DFT results

According to a collision-limit estimate on ωB97M(2)//PBE0-D3(BJ), the gas-phase reaction WO(OtBu)4 → WO(OtBu)3 + OtBu (remark: not checked against measurements) has an upper-limit estimate of log10(k_∞ / s⁻¹) at T = 200 °C of -18.0, an upper-limit estimate of log10(k_∞ / s⁻¹) at T = 300 °C of -11.1 and an upper-limit estimate of log10(k_∞ / s⁻¹) at T = 400 °C of -6.2.

At the LAK on r2SCAN geometries level, an O atom (bonded to 2 In and 2 Ga; 3.56 Å from the defect) at interstitial H (charge -1; as a hydroxyl; nearest metals Ga at 2.4 Å, Ga at 2.4 Å, Ga at 2.6 Å, In at 2.9 Å and In at 3.1 Å) in a-InGaO (In:Ga = 1:1) (remark: such values missed their lab check; a learned potential made the glass; it may ionize in a larger cell; metals trap two of the electrons, and in HSE06 such forms are almost never as stable as charge +1; includes a lasting rearrangement of the glass) shows a ¹⁷O quadrupolar coupling constant C_Q of 3.78 MHz.

According to rev-vdW-DF2, C2H2 adsorbed on Ir(111) precovered with 23.3 B per nm² (1.03 nm² cell) (remark: the surface itself rearranges; the layer rearranges into a higher form than its reference, and a lower one may exist; the search may have missed a lower arrangement of the layer) has a net atoms-in-molecules (AIM) charge of the adsorbate of -2.32 e, a change in work function due to adsorption of -0.44 eV and a highest harmonic vibrational frequency of the adsorbate of 3115 cm⁻¹.

According to r²SCAN, Zr at the Si position paired with H at an interstitial site in alpha-quartz SiO2 (charge -1) has a Bader atomic charge at a single O site (distance to defect centre: 2.8 Å) of -1.62 e, a Bader atomic charge at a single Si site (distance to defect centre: 3.0 Å) of 3.21 e, a Bader atomic charge at a single O site (distance to defect centre: 3.0 Å) of -1.61 e, a Bader atomic charge at a single O site (distance to defect centre: 3.2 Å) of -1.62 e, a Bader atomic charge at a single Si site (distance to defect centre: 3.5 Å) of 3.23 e and a Bader atomic charge at a single O site (distance to defect centre: 3.6 Å) of -1.62 e.

At the LDA level, perovskite SrTiO3 with 1 substitutional Y_Ti and 1 interstitial H in 8 formula units (lowest arrangement found, stress-free, space group P1, pseudocubic axes a ≤ b ≤ c) (remark: not checked against measurements; omits the quantum motion that keeps real SrTiO3 non-polar; includes local shifts around the defects) shows an average polar shift of Ti in the a direction of 0.057 Å, an avg. Ti polar shift ∥ b of 0.035 Å and a mean Ti polar displacement ⟨u_c⟩ of 0.121 Å.

According to r²SCAN, interstitial O in a non-crystalline In-Ga-Zn mixed oxide (In:Ga:Zn = 10:1:1 by moles of metal) (at a site where it rests at charge 0 as a peroxide ion, with O bonded to Ga at 1.87 Å, In at 2.24 Å, and O bonded to In at 2.21 Å, In at 2.30 Å) (remark: a learned potential made the glass; not checked against measurements, and a related check on crystals missed; one site in one model) has an E(0/2-) - E_VBM of 0.83 eV.

At the transition-state theory on r2SCAN+rVV10 level, the reaction HfCp(NMe2)3 → C11H22HfN3* + H* (by C-H scission; HfCp(NMe2)3 = (cyclopentadienyl)tris(dimethylamido)hafnium) at a full inhibitor layer of bis(dimethylamino)dimethylsilane (bound by SiMe2(NMe2)2 → SiC6H17N2* + ½ H2; 1.9 per nm²), less one molecule per cell, on clean (0001) surface of ruthenium (1.57 nm² cell, gas at 10 Pa) (remark: not checked against measurements; assumes that the H is carried off; with estimated vibrations) shows a log10(r_net / s⁻¹) per site at 150 °C, competing reactions neglected of 4.1, a log10(r_net / s⁻¹) per site at 250 °C, competing reactions neglected of 4.1 and a log10(r_net / s⁻¹) per site at 350 °C, competing reactions neglected of 3.8.

According to GGA-PBEsol, a single Mo adatom on monolayer 1T-SnS2 (remark: the same calculation in r2SCAN+rVV10 missed its lab check on barriers; functionals disagree on its spin) has a ΔE_hop, easy direction of 1.749 eV.

At the r2SCAN+rVV10 level, the reaction PH3(g) + H* → PH2* + H2(g) (exchange with a surface group; the two bonds swap partners) at a surface Si atom on H-covered Si(111) (1.15 nm² cell) shows a r(P-Si), bond formed, in the product geometry of 2.27 Å.

At the LC-ωPBE-D3(BJ)/SMD//B3LYP-D4 level, Si nitride Si-N scission by HF (Si(NH2)2F-NHSiH3 cluster, aqueous phase) (4 further explicit waters, etchant at 1 mol/L, associative path) (remark: this method missed its lab check; the change with temperature is unreliable; probably overstates the barrier, as another protonated group would leave first; ωB97M-V's Si-N barriers are far below those from measured etch rates) shows a log₁₀(k_TST/s⁻¹) per bond (80 °C, [etchant] = 1 M) of 4.4.

At the optB88-vdW//rev-vdW-DF2 level, SiH2OH adsorbed at the Ru/Si-terminated (110) face of CsCl-type RuSi (remark: the same calculation in rev-vdW-DF2 missed its lab check) shows an E_form (ref. H2O(g), SiH4(g), H2(g)) of -2.06 eV.

At the rev-vdW-DF2 level, a lone iron adatom on monolayer MoS2 (remark: the same calculation in r2SCAN+rVV10 missed its lab check on metal adatoms) shows an E_ad, free-atom reference (negative for exothermic adsorption) of -2.283 eV.

At the ωB97M-V/SMD//B3LYP-D4 level, the first TS of the aqueous Al(OH)2(H2O)-NHAl(OH)2(H2O) + NH3 reaction (Al-N bond breaking, cluster model of AlN) (3 further explicit waters, etchant at 1 mol/L, a path on which the metal first binds the new group; at this point: Al-N forms) shows a bond order (Wiberg) of the Al–N linkage to the departing fragment of 0.46, an IAO partial charge of the central Al of 1.52 e, a q_IAO(leaving N) of -1.06 e and an Al-N Wiberg bond order (forming bond) of 0.09.

According to r²SCAN, a free-standing 0.57 nm diameter [111] nanowire of cubic RuAl (Pm-3m) (10 atoms per repeat, as Al5Ru5) (remark: this method missed its lab check on elements' work functions; magnetic here, unlike the bulk, perhaps spuriously) has a workfunction ϕ of 4.37 eV.

According to r2SCAN+rVV10, Si-doped antipolar orthorhombic Pbca Hf0.5Zr0.5O2 with 6.25% of the cation sites occupied by Si (clamped to the polar phase's (001) plane at -1% biaxial strain, in its own lowest orientation, one quasi-random Hf15Zr15Si2O64 cell) has a volume per cation site of 32.94 Å³ and a (σ_xx + σ_yy)/2 with z along the plane normal, tensile positive of 1.1 GPa.

According to r2SCAN+rVV10, a substrate-free ZrO2 film 8 cation layers thick, cut parallel to the (110) plane of the cubic Fm-3m crystal (with 3 H2O taken up on each face per 36 Å² cell) (remark: not checked against measurements; the film left that phase as it relaxed, and what it became depends on the search; some molecules are loosely bound and turn easily; sensitive to the arrangement of H) has a size of the vacuum-level shift from one face to the other of 0.00 eV.

At the r2SCAN+rVV10 level, the band of the symmetric C-H stretch of CH3 bonded to Si (3 modes per cell) at the reacting site after the step O-H* + SiMe3(NMe2) → O-SiMe3* + HNMe2 on hydroxylated (001) surface of monoclinic HfO2 with 7.6 bridging OH groups per nm² (1.1 nm² cell) (remark: not checked against measurements; the product may have lower forms) shows an IR intensity per cell with the field normal to the surface of 1.3 km/mol.

According to scalar-relativistic r2SCAN, an isolated neutral Be–C atom pair (lowest electronic state found, the interaction energy over the bare nuclei's repulsion) (remark: not checked against measurements) has a φ(r = 0.05 Å) of 0.744, a φ(r = 0.07 Å) of 0.672, a φ(r = 0.1 Å) of 0.585, a φ(r = 0.125 Å) of 0.526, a φ(r = 0.15 Å) of 0.474 and a φ(r = 0.2 Å) of 0.383.

According to a collision-limit estimate on ωB97M(2)//PBE0-D3(BJ) with Lindemann falloff, the gas-phase reaction WCl6 → WCl5 + Cl (remark: not checked against measurements; spin-orbit coupling is treated only roughly) has a log10 of the upper limit to the rate constant in s⁻¹ at 300 °C in 100 Pa of N2 of -1.1.

At the LAK ΔSCF on r2SCAN geometries level, a Ga atom (neighbours O at 1.85, 1.87 and 1.89 Å; H at 1.56 Å; nearest metal In at 2.83 Å; 1.56 Å from the defect) at an O vacancy holding one H (charge -1; as H on metal; the missing O was bonded to 1 Ga and 3 Zn; nearest metals Ga at 1.7 Å, Zn at 2.0 Å, Zn at 2.5 Å, Zn at 2.6 Å and Zn at 3.3 Å) in amorphous In-Ga-Zn oxide (In:Ga:Zn = 1:1:4) (remark: not checked against measurements; a learned potential made the glass; it may ionize in a larger cell; metals trap two of the electrons, and in HSE06 such forms are almost never as stable as charge +1; includes a lasting rearrangement of the glass; without the cell's charged background, about 0.2 eV higher per unit of positive charge) shows a gallium 2p core-level binding energy minus its mean value in the film without defects of 0.23 eV.

At the r2SCAN+rVV10//rev-vdW-DF2 level, tetragonal Nb5Si3 (I4/mcm) (remark: not checked against measurements) shows a Gibbs free energy of formation at 200 °C (harmonic approximation) of -0.722 eV atom⁻¹, a Gibbs free energy of formation at 300 °C (harmonic approximation) of -0.716 eV atom⁻¹ and a Gibbs free energy of formation at 400 °C (harmonic approximation) of -0.710 eV atom⁻¹.

At the ωB97M-V//ωB97X-D3(BJ) level, the gas-phase dissociative ionization e⁻ + SeCl(OiPr) → SeCl + OiPr⁺ (rearranged) + 2 e⁻ (remark: not checked against measurements) shows a thermodynamic threshold energy at 0 K of 7.92 eV.

According to rev-vdW-DF2, the reaction SiH3CH2CHCH2* → CH2CHCH2* + SiH3* on Ni-terminated δ-Ni2Si(100) (axes b < a < c) (remark: this method missed its lab check; the barrier may be too low, as DFT didn't follow the whole path; it probably has a faster way to split) has a forward activation barrier from the adsorbed reactant of 1.24 eV and an E_a,app (from the gas-phase reactant) of -1.54 eV.

According to HSE06 on r2SCAN geometries, a Ga atom (bonded to 5 O; 3.12 Å from the defect) at an O vacancy (charge +2; the missing O was bonded to 3 In; nearest metals In at 2.3 Å, In at 2.6 Å, In at 2.7 Å, Ga at 2.8 Å and Ga at 3.1 Å) in a-InGaZnO4 (cooling rate 3 K/ps) (remark: such values missed their lab check; a learned potential made the glass) has a ⁷¹Ga QCC (C_Q) of -7.7 MHz.

At the PBE0-D3(BJ)/SMD//B3LYP-D4 level, the aqueous reaction H2O + Sc(OH)2(OSc(OH)2(H2O))(H2O) → Sc(OH)3(H2O) + Sc(OH)3(H2O) (undissociated molecules at 1 mol/L in pure water, no explicit solvent) (remark: checked against only a few measurements) shows a ΔG at 25 °C of 41.7 kJ mol⁻¹.

According to r2SCAN-D4//ωB97X-D3(BJ), the gas-phase dissociative ionization e⁻ + SiCl3(OH) → SiCl2(OH)⁺ + Cl + 2 e⁻ (remark: not checked against measurements) has a thermodynamic threshold energy at 0 K of 12.29 eV.

At the HSE level, monoclinic (P21/c) ZrO2 with Gd on 3.12% and Sc on 3.12% of cation sites and compensating vacancies on 1.56% of O sites (stress-free, one quasi-random Zr30GdScO63 cell) (remark: not checked against measurements) shows a one third of the trace of the optical dielectric tensor of 4.45.

According to PBEsol ΔSCF on r2SCAN+rVV10 geometries, a C atom (bonded to 3 H and Al) of intact adsorbed AlMeCl2 on amorphous Al2O3 with 7.2 OH groups/nm² (coverage 0.90 per nm²) (remark: not checked against measurements; one small patch, and a learned potential made the glass; the surface is metastable, as it has a lower form) has a core-level C 1s binding-energy shift (relative to C bonded to 3 H and Al in gaseous AlMeCl2) of -1.66 eV.

At the ωB97X-D3(BJ) level, gaseous MgMe(OH)⁻ (doublet, anion of: hydroxo(methyl)magnesium) shows a stockholder (Hirshfeld) charge on Mg of -0.03 e, a total Hirshfeld charge of the methyl group of -0.48 e, a q_Hirshfeld(OH) of -0.49 e, a Hirshfeld spin population on the Mg atom of 0.81, a sum of Hirshfeld atomic spin populations over the methyl ligand of 0.12 and a sum of Hirshfeld spin populations on O and H of the hydroxo ligand of 0.06.

At the HSE06 on r2SCAN+rVV10 geometries level, monoclinic (P21/c) ZrO2 with Y on 6.25% of the cation sites and Nb on 6.25% of the cation sites (clamped to the polar phase's (001) plane at -2% biaxial strain, in its own lowest orientation, one quasi-random Zr28Y2Nb2O64 cell) (remark: not checked against measurements) shows an energy of the highest filled state with respect to the polar Pca2_1 film's, with the anions as the alignment reference of -0.12 eV and an E_CBM − E_CBM(polar Pca21 film), aligned at the anions of -0.08 eV.

According to r2SCAN-D4//ωB97X-D3(BJ), the gas-phase DI channel e⁻ + OsO3F2 → 2e⁻ + OsO2F2⁺ + O (remark: not checked against measurements) has a thermodynamic threshold energy at 0 K of 14.23 eV.

At the PBE0-D3(BJ)//ωB97X-D3(BJ) level, the gas-phase ion-pair formation e⁻ + Rh(EtCp)(CO) → Rh(EtCp)⁻ + CO⁺ + e⁻ (remark: not checked against measurements; a ground state's spin is unsure) shows a thermodynamic threshold energy at 0 K of 15.47 eV.